| Crystal | Case | Functional | Remark | Result |
|---|---|---|---|---|
| amorphous Al$_2$O$_3$ surface with 7.2 OH per nm², after dissociative adsorption Ru(chd)(CO)$_3$ → Ru(chd)(CO)$_2$* + CO | H2 adsorbed, slab cell with a surface area of 1.11 nm² | transition-state theory on ωB97M-V//r2SCAN+rVV10 | not checked against measurements; one patch of a glass that a learned potential made; the slab has a lower form | Arrhenius activation energy of molecular desorption (250 °C) 0.03 eV; log10 of the rate constant of molecular desorption in s⁻¹ (150 °C) 12.8; log10 of the rate constant of molecular desorption in s⁻¹ (250 °C) 12.9; log10 of the rate constant of molecular desorption in s⁻¹ (350 °C) 12.9; log10 of the rate constant of molecular desorption in s⁻¹ (450 °C) 12.9 |
| clean Ru(10$\bar{1}$0) surface | HfCl4 adsorbed on a full inhibitor layer of aniline (bound by aniline → C6H6N* + ½ H2; 3.3 per nm²), less one molecule per cell,, slab cell with a surface area of 0.92 nm² | transition-state theory on optB88-vdW//r2SCAN+rVV10 | not checked against measurements; its electronic state is in doubt; r2SCAN+rVV10's magnetism here may be an artefact; with estimated vibrations | Arrhenius activation energy of molecular desorption (250 °C) 1.54 eV; log10 of the rate constant of molecular desorption in s⁻¹ (150 °C) -0.5; log10 of the rate constant of molecular desorption in s⁻¹ (250 °C) 3.0; log10 of the rate constant of molecular desorption in s⁻¹ (350 °C) 5.4 |
| pristine TiN(100) | tricarbonyl(cycloheptatriene)molybdenum adsorbed on a full inhibitor layer of 3-hexyne (bound by hexyne → C6H9* + ½ H2; 2.8 per nm²), less one molecule per cell,, slab cell with a surface area of 1.78 nm² | transition-state theory on rev-vdW-DF2//r2SCAN+rVV10 | not checked against measurements; its electronic state is in doubt; with estimated vibrations | Arrhenius activation energy of molecular desorption (250 °C) 0.94 eV; log10 of the rate constant of molecular desorption in s⁻¹ (150 °C) 9.0; log10 of the rate constant of molecular desorption in s⁻¹ (250 °C) 11.2; log10 of the rate constant of molecular desorption in s⁻¹ (350 °C) 12.6 |
| a-HfO$_2$ with an OH site density of 6.7 sites/nm² | (cyclopentadienyl)tris(dimethylamido)hafnium adsorbed on a full inhibitor layer of 1-octanethiol (bound by OctSH + OH* → C8H17S* + H2O; 4.2 per nm²), less one molecule per cell,, slab cell with a surface area of 1.19 nm² | transition-state theory on optB88-vdW//r2SCAN+rVV10 | not checked against measurements; one patch of a glass that a learned potential made; with estimated vibrations | Arrhenius activation energy of molecular desorption (250 °C) 1.10 eV; log10 of the rate constant of molecular desorption in s⁻¹ (150 °C) 6.0; log10 of the rate constant of molecular desorption in s⁻¹ (250 °C) 8.6; log10 of the rate constant of molecular desorption in s⁻¹ (350 °C) 10.2 |